Calculated properties

Task: estimate the r2SCAN+rVV10 result for the reaction O-H* + HfCl4 → O-HfCl3* + HCl at a full inhibitor layer of ethanol (bound by EtOH + OH* → C2H5O* + H2O; 5.6 per nm²), less one molecule per cell, on Cu2O(100) with 5.6 bridging OH per nm² (a model of copper's native oxide) (1.43 nm² cell) (remark: not checked against measurements).
Answer: ETS − E(separated reactants) -0.15 eV, surface reaction barrier starting from the adsorbed state 0.87 eV, shift of the transition-state energy by the inhibitor, inhibited less uninhibited surface, each at its best site 0.78 eV, reaction energy before product desorption, relative to the separated reactants -0.43 eV and overall energy change of reaction from isolated reactants to isolated products -0.21 eV

Q: What does HSE06-D3(BJ)//r2SCAN+rVV10 give for the reaction [CHO2]* + Mo(CO)6 → [CHO2]Mo(CO)5* + CO at a full inhibitor layer of HCOOH (bound by HCOOH + OH* → CHO2* + H2O; 4.1 per nm²), less one molecule per cell, on a-SiO2 (4.1 OH/nm²) (1.45 nm² supercell) (remark: not checked against measurements; from a constrained structure, not a true saddle; one patch of a glass that a learned potential made; the slab has a lower form)?
A: The ETS − E(separated reactants) is 0.69 eV and the surface reaction barrier starting from the adsorbed state is 1.47 eV.

Task: estimate the optB88-vdW//r2SCAN+rVV10 result for the reaction [CH3O3S]* + Hf(NMe2)4 → NMe2* + [CH3O3S]Hf(NMe2)3 (Hf(NMe2)4 = tetrakis(dimethylamido)hafnium) at a full inhibitor layer of methanesulfonic acid (bound by MeSO3H + NH2* → CH3SO3* + NH3; 3.4 per nm²), less one molecule per cell, on amorphous Si3N4 with 4.3 NH2 and 4.3 NH per nm² (1.16 nm² cell) (remark: not checked against measurements; an unconfirmed saddle; its edge-sharing tetrahedra may be unusually reactive; one patch of a glass that a learned potential made; the slab has a lower form).
Answer: ETS − E(separated reactants) 0.62 eV and surface reaction barrier starting from the adsorbed state 1.83 eV

Task: estimate the rev-vdW-DF2//r2SCAN+rVV10 result for the reaction O-[C4H12NSi]* + MoO2Cl2 → O-MoO2Cl* + [C4H12NSi]Cl at a full inhibitor layer of bis(dimethylamino)dimethylsilane (bound by SiMe2(NMe2)2 + H* → SiC4H12N* + C2H7N; 3.1 per nm²), less one molecule per cell, on a-Ta2O5 (4.7 OH/nm²) (1.27 nm² supercell) (remark: not checked against measurements; one patch of a glass that a learned potential made; the slab has a lower form).
Answer: ETS − E(separated reactants) 1.10 eV, surface reaction barrier starting from the adsorbed state 1.50 eV, reaction energy before product desorption, relative to the separated reactants 0.06 eV and overall energy change of reaction from isolated reactants to isolated products -0.10 eV

Q: What does PBE0-D3(BJ) on r2SCAN+rVV10 geometries give for the reaction Si-C + NH3 → Si-NH2 + H-C of one molecule with one Si-C bond in amorphous silicon oxycarbide with 9% C and no H (modelled as Si42C10O64) (lowest found in a search over such bonds) (remark: barely checked against measurements; the glass is a bond-switching model; probably about 0.2 eV too low, to judge by coupled cluster on molecules)?
A: The E(TS) − E(free molecule) − E(empty glass) is 0.19 eV.

Q: What does PBE0-D3(BJ) on r2SCAN+rVV10 geometries give for the reaction Si-CH3 + H2O → Si-OH + CH4 of one molecule with one Si-CH3 bond in porous organosilicate glass (SiCOH) with two methyl groups to three Si (modelled as Si27C18O45H54) (at one 1.83 Å bond picked for a low transition state, with the attacked Si bonded to 3 O and 1 C, and the leaving C to 3 H and 1 Si at angles of 110°, 110° and 112° to the bond) (remark: barely checked against measurements; the glass is a bond-switching model; probably about 0.2 eV too low, to judge by coupled cluster on molecules)?
A: The E(TS) − E(free molecule) − E(empty glass) is 1.76 eV and the transition-state energy above the molecule's lowest state beside the bond is 2.09 eV.

Task: estimate the optB88-vdW//r2SCAN+rVV10 result for the reaction MoO2Cl2 → MoOCl2* + O* at a full inhibitor layer of butanal (bound by butanal → C4H7O* + ½ H2; 5.9 per nm²) on bare (110) face of molybdenum (1.54 nm² supercell) (remark: not checked against measurements; from a constrained structure, not a true saddle; the top may be a constrained point on the way into the layer).
Answer: ETS − E(separated reactants) 0.56 eV and shift of the transition-state energy by the inhibitor, inhibited less uninhibited surface, each at its best site 5.19 eV

Q: What does r2SCAN+rVV10 give for the reaction C=C + HF → C(F)-CH of one molecule with one C=C bond in hydrogenated amorphous carbon (a-C:H) with 36% H (modelled as C96H54) (at one 1.37 Å bond picked for a low product, with the attacked C bonded to 1 H and 2 C, and the double bond's other C to 3 C at angles of 108° and 127° to the bond) (remark: barely checked against measurements; the glass is a bond-switching model; probably about 0.2 eV too low, to judge by coupled cluster on molecules)?
A: The E(TS) − E(free molecule) − E(empty glass) is 2.03 eV and the transition-state energy above the molecule's lowest state beside the bond is 2.45 eV.

Q: What does PBE0-D3(BJ) on r2SCAN+rVV10 geometries give for the reaction Si-O + H2 → Si-H + H-O of one molecule with one Si-O bond in amorphous phase of HfSiO4 (site-averaged over 3 representative bonds) (remark: barely checked against measurements; a learned potential made the glass; probably about 0.2 eV too low, to judge by coupled cluster on molecules; the search is unsure in glasses with a metal; at some sites the attacked bond doesn't fully break; at some sites a higher saddle may lie on the way)?
A: The E(TS) − E(free molecule) − E(empty glass) is 2.55 eV and the transition-state energy above the molecule's lowest state beside the bond is 2.65 eV.

Task: estimate the rev-vdW-DF2//r2SCAN+rVV10 result for the reaction Mo(NtBu)2(NMe2)2 → Mo(NtBu)2(NMe2)* + NMe2* (Mo(NtBu)2(NMe2)2 = bis(tert-butylimido)bis(dimethylamido)molybdenum) at a full inhibitor layer of butanethiol (bound by BuSH → C4H9* + S* + ½ H2; 2.7 per nm²), less one molecule per cell, on bare (110) face of tungsten (1.48 nm² supercell) (remark: not checked against measurements).
Answer: ETS − E(separated reactants) -0.24 eV, surface reaction barrier starting from the adsorbed state 0.67 eV, shift of the transition-state energy by the inhibitor, inhibited less uninhibited surface, each at its best site 4.51 eV and reaction energy before product desorption, relative to the separated reactants -0.40 eV

Q: What does HSE06-D3(BJ)//r2SCAN+rVV10 give for the reaction [C5H9O2]* + Mo(CO)6 → [C5H9O2]Mo(CO)5* + CO at a full inhibitor layer of pivalic acid (bound by tBuCOOH + OH* → C5H9O2* + H2O; 3.6 per nm²) on amorphous Al2O3 with 7.2 OH per nm² (1.11 nm² cell) (remark: not checked against measurements; one patch of a glass that a learned potential made; the slab has a lower form)?
A: The ETS − E(separated reactants) is 1.41 eV, the surface reaction barrier starting from the adsorbed state is 1.81 eV, the reaction energy before product desorption, relative to the separated reactants is 1.05 eV and the overall energy change of reaction from isolated reactants to isolated products is 1.21 eV.

Task: estimate the r2SCAN+rVV10 result for the reaction Ru(chd)(CO)3 → C9H7O3Ru* + H* (by C-H scission; Ru(chd)(CO)3 = tricarbonyl(1,3-cyclohexadiene)ruthenium) at a full inhibitor layer of trimethoxy(propyl)silane (bound by Si(nPr)(OMe)3 → SiC6H15O3* + ½ H2; 1.9 per nm²) on bare Ru(0001) (1.57 nm² cell) (remark: not checked against measurements; an unconfirmed saddle; the inhibitors move aside, over an unknown barrier).
Answer: ETS − E(separated reactants) 0.81 eV, surface reaction barrier starting from the adsorbed state 1.51 eV and shift of the transition-state energy by the inhibitor, inhibited less uninhibited surface, each at its best site 3.79 eV